Computed values

compound  system  method  Y 5s share of the extra electron's orbital in the relaxed anion [%]  Y 4d share of the extra electron's orbital in the relaxed anion [%]  share of the extra electron's orbital in the relaxed anion that lies outside the free atoms' occupied shells [%]  root-mean-square radius of the extra electron's orbital in the relaxed anion [Å]
gaseous YCl2  name: yttrium dichloride  ωB97M-V//ωB97X-D3(BJ)  70  23  7  2.4
gaseous YHCl2  name: dichlorohydridoyttrium  ωB97M-V//ωB97X-D3(BJ)  38  34  24  2.2